DFT results

Interstitial H in BaIn2O4 in P21/c was studied in the study of a defect in DD-RSH-CAM (with r2SCAN's lattice and size correction), where its formation energy of interstitial H⁺ at the valence-band top, from H2 gas, by DD-RSH-CAM equals -2.82 eV.